DFT results

At the DFT-PBEsol level, α-PbO2-type GeO$_2$(001) surface (Pbcn, no. 60) (9.6 Å thick film) shows an electron affinity of 5.25 eV.
At the DFT-PBEsol level, C16 Zr$_2$Fe(101) surface (10.4 Å thick film) shows a mean distance to the nearest neighbour of 2.540 Å, a distance between the film's outermost nuclei of 8.808 Å and a shortest distance between two atoms of 2.484 Å.
According to DFT-PBE, CsKBr$_2$(11$\bar{2}$0) surface (R$\bar{3}$m, no. 166) (7.4 Å thick film) has an electron affinity of 1.70 eV.
According to DFT-PBE, luzonite-type InGa$_3$P$_4$ has a volume of 22.5 Å³ per atom.